DFT results

ZnHg4SeTe4 (#1) by vdW-DF-cx (remark: doubtful: it includes the strain energy of another functional's geometry) -> Zn5SeTe4–Hg5SeTe4 mixing energy (I-4 endmembers as reference) -4.729 meV per atom
Cs2RbScF6 (#225), (110)-oriented surface, 13.2 Å film by HSE06 hybrid DFT -> mean nearest-neighbour (NN) spacing 2.286 Å, slab thickness d between the centres of the outermost atoms 12.20 Å, shortest nearest-neighbor distance 1.970 Å